Simulation summary

LuRbTe2 in R-3m was studied in r2SCAN+rVV10, where its highest value of the Brillouin figure n⁷p²/(ρv) equals 495.4 10⁻⁹ m² s/kg, its mean refractive index change per unit pressure equals 24.89 10⁻³ per GPa, its largest stress-optical coefficient equals 11.6 per TPa and its maximum acousto-optical figure of merit n⁶p²/(ρv³) for longitudinal sound waves equals 22.37 10⁻¹⁵ s³/kg.